DFT results

compound & space group & system & functional & remark & result \\
\hline
Al2B3N5 & R3m & neutral B vacancy (site 3 of 3), 40-atom cell & rSCAN & doubtful & net spin magnetization integrated over the cell 3 μ_B \\
GaAl3O6 & R3 & Ge substituting for Al (site 2 of 3), 1 in 12 & PBE+D3 & - & net spin magnetization integrated over the cell 1 μ_B; largest on-site spin moment 0.613 μ_B \\
HfTiO4 & P21212 & neutral Ti vacancy, 24-atom cell & DFT (PBEsol) & - & net spin magnetization integrated over the cell 4 μ_B; largest on-site spin moment 0.561 μ_B \\
SnGeSi$_2$O$_8$ & Cmm2 & H$_{O}$ defect (next to 1 Ge, 1 Si and 1 Sn), 6.25% H-doped & PBEsol0 & doubtful & net spin magnetization integrated over the cell 0.000 μ_B; largest on-site spin moment 0.000 μ_B \\
Sn$_3$SiO$_8$ & Cmmm & V$_{Sn}^{0}$ defect (site 1 of 2), 24-site supercell & PBE+D3 & - & net spin magnetization integrated over the cell 3.98 μ_B; largest on-site spin moment 0.725 μ_B \\
MgMn$_2$O$_4$ & I4$_1$/a & N$_{O}$ defect, 6.25% N-doped & DFT (PBEsol) & not the ground state; doubtful: the moment doesn't fit the electron count, so bands are partly filled on this k-mesh & net spin magnetization integrated over the cell 30.66 μ_B; largest on-site spin moment 3.618 μ_B \\
LaYAl$_2$O$_6$ & R32 & Zr$_{Y}$ defect, 1 out of 4 & DFT (PBE) & - & net spin magnetization integrated over the cell 0.999 μ_B; largest on-site spin moment 0.632 μ_B \\
Si$_3$Se$_2$O$_4$ & C2 & Sb$_{Si}$ defect (4-fold site), 1 out of 9 & HSEsol & doubtful & net spin magnetization integrated over the cell 0.000 μ_B; largest on-site spin moment 0.000 μ_B \\
HfZr3O8 & P-42m & Nb substituting for Zr (site 1 of 2), 1 in 6 & DFT (PBE) & - & net spin magnetization integrated over the cell 1 μ_B \\
AlBN2 & Cm & C substituting for N (4-fold site), 1 in 16 & LAK & - & net spin magnetization integrated over the cell 1 μ_B; largest on-site spin moment 0.378 μ_B \\
R-phase BiFeO$_3$ & - & Mn$_{Fe}$ defect, 1 out of 6 & DFT (PBE) & - & net spin magnetization integrated over the cell 0.996 μ_B; largest on-site spin moment 3.716 μ_B \\
anatase TiO$_2$ & I4$_1$/amd & N$_{O}$ defect, 25% N doping, +2.4% biaxial strain in the (001) plane & DFT-LDA & - & net spin magnetization integrated over the cell 1 μ_B; largest on-site spin moment 0.264 μ_B \\
Bi$_3$SbTe$_6$ & - & Pb$_{Bi}$ defect (site 1 of 3) in a sheet, 1 out of 6 & DFT (PBE) & doubtful: the moment doesn't fit the electron count, so bands are partly filled on this k-mesh & net spin magnetization integrated over the cell 0.776 μ_B; largest on-site spin moment 0.083 μ_B \\
Ge$_3$Si$_3$N$_8$ & P$\bar{6}$ & V$_{N}^{0}$ defect (next to 1 Ge and 2 Si), 28-site supercell & DFT (PBE) & doubtful & net spin magnetization integrated over the cell 0.390 μ_B; largest on-site spin moment 0.024 μ_B \\
Al$_5$PAs$_2$Sb$_2$ & Cm & Sn$_{Sb}$ defect (site 1 of 2), 1 out of 6 & DFT (PBEsol) & doubtful & net spin magnetization integrated over the cell 0.332 μ_B; largest on-site spin moment 0.069 μ_B \\
MnS & R$\bar{3}$m & V$_{S}^{0}$ defect, 28-site supercell & DFT (PBEsol) & - & net spin magnetization integrated over the cell 0.001 μ_B; largest on-site spin moment 4.054 μ_B \\